Computed values

cubic TaKO₃, +2% biaxial strain in the (001) plane, other dimensions held | SevenNet-l3i5 (machine-learned potential) (remark: without LO-TO splitting) | highest zone-center phonon frequency 495 cm-1; vs expt.: unstrained TaKO3 (cubic perovskite, Pm-3m): highest zone-centre phonon = 838 cm⁻¹ (295 K, infrared reflectance)
CdMgGeSiO₆ (R3, no. 146), -1.5% biaxial strain in the (0001) plane | PBE0@PBE | computed band gap 5.83 eV
Au2Ag3In3 (Pmm2), -3% uniaxial strain along [100] | PBEsol | longest distance from In to its first shell of neighbours 3.140 Å | mean transverse strain 1.309 %
Ga₄SbP₃As₂ (Cm, no. 8), +2% biaxial strain in the (001) plane | GFN1-xTB (tight binding) | energy relative to the unstrained cell 3.699 meV/atom | mean in-plane stress, positive in tension 1.185 GPa
GeSi₅ (P3m1, no. 156), at 3 GPa | PBEsol | volume 19.9 Å³/atom
CdI2-type SnSe₂, +1.5% biaxial strain in the (0001) plane | PBE+D3(BJ) | strain normal to the (0001) plane -1.882 %
Ti₇HfSi₇Ge (Pm, no. 6), +1.5% biaxial strain in the (001) plane | r2SCAN | density of states within about 0.4 eV of the Fermi level 0.383 states/eV per atom | energy relative to the unstrained cell 6.475 meV/atom | mean in-plane stress, positive in tension 4.546 GPa
Mo4SeTe7 (Pm), -0.5% uniaxial strain along [100] | optB88-vdW | density of states within about 0.4 eV of the Fermi level 0.364 states/eV per atom